Relaxed structures from a DFT study of interstitial Mn at the perfect 60° dislocation in Si (Fd-3m)

They can include metastable forms and reference structures, such as a clean host or a free molecule. Learned potentials proposed many of the starting structures, and made any amorphous part.

The defect in the dipole's cell (MnSi576, charge +3, net moment 5.5 μB), relaxed in r2SCAN:
577
Lattice="18.2425 -18.9558 -1.0481 21.6862 18.9558 0.6063 0 0 15.3992" pbc="T T T"
Si 23.818 -0.41 -0.189
Si 25.949 0.461 -0.176
Si 17.625 -2.761 -0.064
Si 19.825 -16.202 0.012
Si 22.11 -15.403 0.023
Si 20.049 -6.724 0.049
Si 22.261 -5.929 0.049
Si 15.473 -3.597 0.002
Si 22.1 -3.565 -0.035
Si 24.311 -2.745 -0.009
Si 15.484 -15.433 0.066
Si 15.639 -13.082 0.136
Si 22.276 -13.035 0.073
Si 17.845 -12.252 0.089
Si 24.55 -12.272 0.113
Si 17.892 -9.892 0.106
Si 24.595 -9.878 0.11
Si 20.104 -9.088 0.081
Si 13.501 -6.833 0.144
Si 26.844 -6.655 0.126
Si 15.644 -5.95 0.083
Si 11.3 -3.173 0.14
Si 13.543 -9.151 0.173
Si 26.852 -9.081 0.169
Si 29.097 -5.77 0.191
Si 29.104 -3.317 0.156
Si 11.343 -9.88 0.343
Si 10.894 -0.925 0.33
Si 31.542 -2.639 0.362
Si 9.132 -6.139 0.48
Si 38.802 -0.428 0.519
Si 32.238 -0.336 0.459
Si 34.511 0.398 0.524
Si 6.917 -6.783 0.607
Si 9.148 -3.855 0.594
Si 34.952 2.731 0.732
Si 4.998 -2.745 0.759
Si 30.799 3.845 0.897
Si 33.029 6.77 0.879
Si 5.437 -0.409 0.971
Si 7.711 0.313 1.04
Si 1.15 0.41 0.976
Si 30.814 6.13 1.001
Si 8.401 2.622 1.135
Si 28.6 9.868 1.14
Si 29.057 0.897 1.155
Si 28.646 3.151 1.314
Si 10.843 3.29 1.342
Si 10.842 5.743 1.297
Si 26.439 6.816 1.329
Si 13.091 9.057 1.318
Si 26.401 9.135 1.305
Si 24.307 13.067 1.35
Si 17.677 5.911 1.433
Si 24.295 5.938 1.392
Si 13.096 6.631 1.361
Si 19.888 6.708 1.431
Si 19.839 9.071 1.402
Si 15.346 9.858 1.375
Si 22.05 9.877 1.375
Si 22.101 12.237 1.397
Si 15.397 12.254 1.376
Si 17.671 13.016 1.415
Si 24.466 15.418 1.425
Si 15.622 2.725 1.496
Si 22.305 2.745 1.54
Si 17.831 3.545 1.515
Si 24.453 3.584 1.473
Si 17.841 15.383 1.47
Si 20.125 16.185 1.478
Si 13.976 -0.454 1.672
Si 20.538 -0.416 1.723
Si 27.191 -0.309 1.747
Si 16.116 0.389 1.662
Si 22.716 0.405 1.732
Si 18.758 -15.402 1.947
Si 18.752 -3.57 1.877
Si 25.54 -3.508 1.946
Si 14.376 -2.803 1.92
Si 20.939 -2.763 1.868
Si 16.522 -16.24 1.972
Si 18.931 -13.041 2.004
Si 21.17 -12.24 1.998
Si 21.221 -9.872 2.006
Si 16.798 -9.099 2.035
Si 23.459 -9.085 2.024
Si 16.739 -6.745 2.009
Si 23.419 -6.705 1.986
Si 18.924 -5.93 1.965
Si 25.654 -5.891 2.025
Si 12.363 -3.906 2.047
Si 27.782 -2.622 2.007
Si 14.579 -12.263 2.067
Si 14.614 -9.926 2.095
Si 27.976 -9.925 2.113
Si 30.234 -6.627 2.141
Si 12.438 -6.188 2.12
Si 32.523 -5.887 2.247
Si 10.24 -9.162 2.304
Si 32.647 -3.502 2.291
Si 31.176 0.71 2.275
Si 10.233 -6.863 2.368
Si 34.993 -2.766 2.352
Si 35.505 -0.436 2.445
Si 37.772 0.379 2.458
Si 5.87 -5.963 2.553
Si 8.132 -2.947 2.55
Si 5.946 -3.638 2.656
Si 33.959 3.615 2.672
Si 10.849 -0.893 2.775
Si 31.756 2.935 2.762
Si 34.059 5.944 2.776
Si 2.191 -0.398 2.904
Si 4.479 0.406 2.939
Si 8.572 -0.665 2.96
Si 4.955 2.743 2.998
Si 29.721 6.828 2.974
Si 29.701 9.131 3.037
Si 7.301 3.465 3.062
Si 7.421 5.856 3.095
Si 27.555 6.046 3.231
Si 9.71 6.596 3.199
Si 11.964 9.896 3.223
Si 25.313 9.931 3.224
Si 12.149 2.626 3.322
Si 27.646 3.72 3.346
Si 14.287 5.877 3.307
Si 16.521 6.69 3.345
Si 23.191 6.729 3.315
Si 16.484 9.07 3.31
Si 23.139 9.083 3.294
Si 18.723 9.856 3.326
Si 18.778 12.225 3.338
Si 25.35 12.258 3.261
Si 21.018 13.027 3.332
Si 25.557 2.797 3.409
Si 14.397 3.494 3.384
Si 21.175 3.557 3.446
Si 21.007 5.916 3.362
Si 21.196 15.388 3.395
Si 23.439 16.219 3.375
Si 12.694 0.309 3.502
Si 18.992 2.746 3.462
Si 17.223 -0.423 3.628
Si 19.389 0.4 3.622
Si 23.923 -0.398 3.677
Si 26.086 0.488 3.67
Si 15.485 -3.602 3.847
Si 22.106 -3.559 3.814
Si 17.635 -2.766 3.791
Si 24.323 -2.745 3.839
Si 19.821 -16.199 3.864
Si 15.467 -15.434 3.902
Si 22.104 -15.397 3.873
Si 22.273 -13.03 3.922
Si 17.843 -12.254 3.936
Si 20.103 -9.088 3.929
Si 20.05 -6.722 3.895
Si 15.643 -5.956 3.938
Si 22.264 -5.926 3.896
Si 11.222 -2.993 3.853
Si 15.633 -13.079 3.974
Si 24.547 -12.269 3.96
Si 17.891 -9.893 3.955
Si 24.594 -9.877 3.957
Si 26.85 -9.08 4.017
Si 13.514 -6.873 4.048
Si 26.84 -6.656 3.972
Si 29.091 -5.771 4.033
Si 29.085 -3.322 3.986
Si 13.547 -9.183 4.052
Si 11.34 -9.905 4.198
Si 31.506 -2.647 4.193
Si 32.067 -0.315 4.215
Si 9.141 -6.094 4.317
Si 34.407 0.407 4.33
Si 6.928 -6.758 4.448
Si 9.14 -3.797 4.418
Si 38.802 -0.432 4.374
Si 5.022 -2.745 4.625
Si 34.925 2.731 4.563
Si 33.019 6.743 4.735
Si 1.131 0.416 4.822
Si 30.805 3.784 4.767
Si 5.54 -0.421 4.861
Si 30.805 6.082 4.863
Si 7.882 0.292 4.976
Si 8.435 2.628 4.995
Si 28.605 9.89 4.984
Si 26.431 6.851 5.124
Si 26.4 9.163 5.126
Si 10.858 3.298 5.201
Si 10.849 5.748 5.151
Si 24.297 5.948 5.235
Si 13.099 6.635 5.212
Si 13.091 9.059 5.168
Si 15.347 9.857 5.227
Si 22.05 9.877 5.226
Si 15.398 12.249 5.227
Si 22.103 12.238 5.249
Si 24.313 13.062 5.21
Si 15.61 2.725 5.342
Si 28.716 2.984 5.298
Si 24.448 3.595 5.319
Si 17.673 5.908 5.284
Si 19.887 6.704 5.283
Si 19.839 9.07 5.253
Si 17.67 13.012 5.265
Si 17.84 15.378 5.318
Si 24.481 15.417 5.287
Si 20.121 16.182 5.327
Si 22.302 2.752 5.382
Si 17.827 3.54 5.365
Si 13.844 -0.5 5.495
Si 16.013 0.377 5.496
Si 22.717 0.41 5.545
Si 20.552 -0.416 5.557
Si 18.759 -3.572 5.731
Si 20.945 -2.762 5.718
Si 27.245 -0.336 5.659
Si 16.503 -16.235 5.816
Si 18.748 -15.405 5.797
Si 21.166 -12.244 5.849
Si 23.415 -6.709 5.836
Si 18.932 -5.931 5.816
Si 12.29 -3.738 5.809
Si 25.537 -3.517 5.797
Si 14.378 -2.808 5.757
Si 18.926 -13.043 5.854
Si 14.596 -12.277 5.923
Si 21.218 -9.874 5.857
Si 16.804 -9.097 5.886
Si 23.457 -9.089 5.873
Si 16.747 -6.742 5.86
Si 12.39 -6.062 5.935
Si 25.651 -5.898 5.875
Si 27.783 -2.65 5.86
Si 14.631 -9.95 5.955
Si 27.976 -9.919 5.962
Si 30.232 -6.617 5.985
Si 10.244 -9.145 6.144
Si 32.52 -5.878 6.092
Si 32.645 -3.488 6.123
Si 10.224 -6.843 6.207
Si 34.988 -2.76 6.193
Si 31.371 0.653 6.23
Si 35.449 -0.423 6.259
Si 37.742 0.383 6.294
Si 29.089 0.876 6.348
Si 5.887 -5.958 6.407
Si 8.192 -2.947 6.423
Si 5.99 -3.629 6.519
Si 34.002 3.623 6.533
Si 31.817 2.933 6.631
Si 34.075 5.949 6.631
Si 2.174 -0.395 6.731
Si 4.441 0.417 6.747
Si 4.954 2.749 6.838
Si 29.713 6.847 6.814
Si 8.772 -0.722 6.917
Si 7.301 3.481 6.901
Si 7.42 5.867 6.939
Si 29.705 9.147 6.878
Si 9.71 6.604 7.047
Si 27.582 3.889 7.115
Si 27.509 6.172 7.055
Si 23.144 9.085 7.144
Si 11.964 9.903 7.072
Si 25.329 9.908 7.082
Si 25.368 12.246 7.116
Si 12.152 2.595 7.181
Si 25.559 2.811 7.246
Si 14.393 3.484 7.237
Si 14.283 5.869 7.158
Si 21.014 5.914 7.212
Si 16.518 6.685 7.196
Si 23.198 6.732 7.164
Si 16.483 9.065 7.16
Si 18.72 9.854 7.176
Si 18.776 12.221 7.187
Si 21.014 13.023 7.181
Si 21.189 15.384 7.242
Si 23.426 16.223 7.217
Si 18.994 2.746 7.31
Si 21.179 3.553 7.296
Si 17.219 -0.419 7.444
Si 12.755 0.283 7.423
Si 23.822 -0.404 7.517
Si 19.398 0.399 7.451
Si 25.954 0.465 7.47
Si 17.625 -2.761 7.634
Si 19.825 -16.202 7.71
Si 22.11 -15.403 7.722
Si 20.049 -6.723 7.748
Si 22.263 -5.927 7.747
Si 15.473 -3.598 7.701
Si 22.104 -3.562 7.666
Si 24.315 -2.739 7.683
Si 15.478 -15.435 7.767
Si 15.636 -13.083 7.836
Si 22.276 -13.034 7.772
Si 17.843 -12.253 7.788
Si 24.55 -12.272 7.812
Si 17.892 -9.892 7.806
Si 24.595 -9.877 7.808
Si 20.103 -9.088 7.781
Si 13.5 -6.834 7.843
Si 26.843 -6.653 7.821
Si 15.643 -5.95 7.782
Si 29.103 -3.312 7.838
Si 11.3 -3.173 7.839
Si 13.542 -9.153 7.872
Si 26.852 -9.079 7.868
Si 29.095 -5.767 7.887
Si 11.342 -9.883 8.043
Si 10.895 -0.925 8.028
Si 31.534 -2.65 8.05
Si 9.132 -6.139 8.179
Si 38.8 -0.428 8.211
Si 32.205 -0.346 8.155
Si 34.486 0.399 8.229
Si 6.917 -6.783 8.305
Si 9.148 -3.855 8.293
Si 34.942 2.731 8.432
Si 4.998 -2.744 8.458
Si 30.8 3.834 8.59
Si 33.027 6.767 8.577
Si 5.439 -0.409 8.67
Si 7.712 0.313 8.738
Si 1.149 0.41 8.673
Si 30.812 6.122 8.702
Si 29.018 0.923 8.803
Si 8.402 2.622 8.834
Si 28.6 9.868 8.838
Si 28.64 3.168 9.032
Si 10.843 3.29 9.041
Si 10.843 5.743 8.996
Si 26.438 6.818 9.028
Si 13.09 9.058 9.014
Si 26.4 9.137 9.005
Si 24.307 13.066 9.048
Si 17.677 5.911 9.132
Si 24.293 5.941 9.091
Si 13.095 6.632 9.06
Si 19.888 6.707 9.129
Si 19.839 9.071 9.1
Si 15.346 9.858 9.075
Si 22.05 9.876 9.074
Si 22.101 12.236 9.096
Si 15.397 12.252 9.072
Si 17.671 13.015 9.113
Si 24.466 15.418 9.123
Si 15.621 2.725 9.194
Si 22.303 2.748 9.239
Si 17.83 3.545 9.213
Si 24.45 3.589 9.164
Si 17.838 15.383 9.163
Si 20.124 16.185 9.177
Si 13.976 -0.454 9.371
Si 20.534 -0.416 9.424
Si 27.161 -0.298 9.446
Si 16.116 0.389 9.361
Si 22.712 0.407 9.429
Si 18.761 -15.4 9.645
Si 18.75 -3.57 9.576
Si 14.376 -2.804 9.619
Si 20.936 -2.763 9.566
Si 16.525 -16.238 9.668
Si 18.933 -13.038 9.703
Si 21.172 -12.238 9.696
Si 21.223 -9.869 9.706
Si 16.796 -9.101 9.735
Si 23.462 -9.081 9.722
Si 16.737 -6.746 9.709
Si 23.421 -6.699 9.685
Si 18.923 -5.931 9.664
Si 25.659 -5.885 9.722
Si 12.362 -3.907 9.746
Si 25.531 -3.498 9.651
Si 27.79 -2.614 9.7
Si 14.575 -12.267 9.767
Si 14.611 -9.928 9.795
Si 27.976 -9.925 9.811
Si 30.238 -6.629 9.83
Si 12.438 -6.188 9.819
Si 32.525 -5.89 9.947
Si 10.239 -9.162 10.004
Si 32.648 -3.504 9.974
Si 31.152 0.712 9.995
Si 10.232 -6.863 10.067
Si 34.996 -2.767 10.05
Si 35.513 -0.438 10.131
Si 8.132 -2.947 10.249
Si 37.779 0.38 10.154
Si 5.869 -5.963 10.251
Si 5.946 -3.637 10.355
Si 33.95 3.607 10.375
Si 10.849 -0.893 10.473
Si 31.736 2.945 10.483
Si 34.052 5.94 10.477
Si 2.194 -0.399 10.6
Si 4.481 0.406 10.637
Si 8.571 -0.665 10.659
Si 4.956 2.743 10.696
Si 29.717 6.829 10.672
Si 29.7 9.132 10.735
Si 7.301 3.465 10.761
Si 7.422 5.856 10.794
Si 27.549 6.057 10.937
Si 9.71 6.596 10.898
Si 11.965 9.893 10.922
Si 25.311 9.934 10.924
Si 12.149 2.626 11.021
Si 14.287 5.876 11.006
Si 16.522 6.689 11.045
Si 23.189 6.728 11.016
Si 16.485 9.069 11.009
Si 23.138 9.083 10.994
Si 18.724 9.856 11.025
Si 18.779 12.224 11.036
Si 25.349 12.26 10.961
Si 21.019 13.026 11.031
Si 25.547 2.807 11.109
Si 14.397 3.493 11.084
Si 21.171 3.558 11.144
Si 27.635 3.731 11.053
Si 21.005 5.917 11.061
Si 21.197 15.386 11.092
Si 23.44 16.219 11.074
Si 12.693 0.309 11.201
Si 18.988 2.747 11.16
Si 17.219 -0.423 11.327
Si 19.385 0.4 11.321
Si 23.897 -0.405 11.381
Si 26.057 0.495 11.37
Si 15.483 -3.602 11.547
Si 22.096 -3.56 11.514
Si 17.633 -2.766 11.491
Si 24.313 -2.745 11.542
Mn 29.214 -0.473 11.48
Si 19.824 -16.198 11.561
Si 15.481 -15.426 11.6
Si 22.106 -15.396 11.571
Si 22.274 -13.029 11.621
Si 17.847 -12.251 11.635
Si 20.105 -9.087 11.629
Si 20.049 -6.722 11.595
Si 15.643 -5.956 11.637
Si 22.264 -5.926 11.596
Si 11.222 -2.993 11.552
Si 15.637 -13.073 11.673
Si 24.548 -12.268 11.659
Si 17.892 -9.89 11.654
Si 24.594 -9.875 11.657
Si 26.853 -9.081 11.716
Si 13.513 -6.873 11.748
Si 26.836 -6.655 11.672
Si 29.1 -5.801 11.735
Si 29.083 -3.325 11.696
Si 13.546 -9.183 11.752
Si 11.339 -9.904 11.898
Si 31.539 -2.643 11.894
Si 32.132 -0.309 11.935
Si 9.141 -6.094 12.017
Si 34.472 0.422 12.036
Si 6.927 -6.756 12.147
Si 9.14 -3.797 12.118
Si 38.811 -0.434 12.068
Si 5.022 -2.746 12.324
Si 34.941 2.746 12.267
Si 33.017 6.744 12.437
Si 1.137 0.416 12.518
Si 30.793 3.798 12.48
Si 5.539 -0.421 12.56
Si 30.801 6.096 12.565
Si 7.882 0.292 12.676
Si 8.435 2.628 12.695
Si 28.602 9.891 12.682
Si 26.424 6.858 12.828
Si 26.396 9.169 12.827
Si 10.859 3.298 12.9
Si 10.849 5.747 12.851
Si 24.294 5.946 12.936
Si 13.1 6.633 12.911
Si 13.093 9.057 12.867
Si 15.348 9.855 12.926
Si 22.05 9.876 12.926
Si 15.4 12.248 12.926
Si 22.103 12.237 12.949
Si 24.313 13.063 12.909
Si 15.61 2.725 13.042
Si 28.708 2.988 12.999
Si 24.438 3.591 13.024
Si 17.673 5.907 12.984
Si 19.886 6.705 12.984
Si 19.838 9.07 12.952
Si 17.673 13.01 12.964
Si 17.844 15.375 13.016
Si 24.481 15.418 12.986
Si 20.125 16.181 13.025
Si 22.293 2.753 13.083
Si 17.826 3.539 13.065
Si 13.843 -0.5 13.195
Si 16.011 0.377 13.196
Si 20.543 -0.418 13.256
Si 22.706 0.411 13.251
Si 18.754 -3.573 13.43
Si 20.939 -2.763 13.419
Si 27.218 -0.342 13.377
Si 16.511 -16.234 13.515
Si 18.754 -15.403 13.495
Si 21.169 -12.242 13.548
Si 23.415 -6.708 13.536
Si 18.931 -5.932 13.516
Si 12.289 -3.738 13.509
Si 25.522 -3.521 13.497
Si 14.378 -2.808 13.457
Si 18.928 -13.042 13.553
Si 14.597 -12.276 13.623
Si 21.219 -9.873 13.556
Si 16.804 -9.097 13.586
Si 23.458 -9.088 13.574
Si 16.746 -6.742 13.559
Si 12.39 -6.062 13.635
Si 25.653 -5.901 13.579
Si 27.778 -2.663 13.581
Si 14.631 -9.95 13.655
Si 27.977 -9.92 13.662
Si 30.239 -6.623 13.696
Si 10.243 -9.144 13.844
Si 32.525 -5.877 13.791
Si 32.652 -3.485 13.844
Si 10.224 -6.842 13.906
Si 34.999 -2.761 13.893
Si 31.393 0.659 13.935
Si 35.481 -0.428 13.968
Si 37.764 0.384 13.99
Si 5.886 -5.958 14.107
Si 8.192 -2.947 14.124
Si 29.094 0.889 14.073
Si 5.989 -3.629 14.219
Si 34.007 3.623 14.236
Si 31.815 2.949 14.335
Si 34.076 5.95 14.331
Si 2.174 -0.395 14.431
Si 4.441 0.417 14.447
Si 4.954 2.748 14.538
Si 29.709 6.854 14.517
Si 8.771 -0.722 14.617
Si 7.301 3.48 14.601
Si 7.42 5.867 14.639
Si 29.703 9.153 14.578
Si 9.71 6.603 14.747
Si 27.57 3.888 14.82
Si 27.506 6.173 14.751
Si 23.143 9.084 14.845
Si 11.967 9.898 14.772
Si 25.328 9.911 14.784
Si 25.367 12.248 14.817
Si 12.152 2.595 14.881
Si 25.553 2.804 14.948
Si 14.393 3.483 14.938
Si 14.284 5.868 14.859
Si 21.013 5.915 14.913
Si 16.518 6.684 14.896
Si 23.197 6.73 14.867
Si 16.483 9.064 14.86
Si 18.721 9.853 14.876
Si 18.776 12.221 14.888
Si 21.014 13.024 14.881
Si 21.19 15.384 14.942
Si 23.426 16.223 14.917
Si 18.992 2.746 15.011
Si 21.177 3.554 15
Si 17.218 -0.419 15.144
Si 12.755 0.282 15.124
Si 19.395 0.399 15.153
